Simulation summary

According to r2SCAN meta-GGA, hexagonal LiCaSb (space group P-62m) has a magnetic moment per atom of 0.00 Bohr magnetons per atom.
According to r2SCAN+rVV10, trigonal Zn2HfS4 (space group P-3m1) has a cell volume per atom of 21.3 Å³ per atom.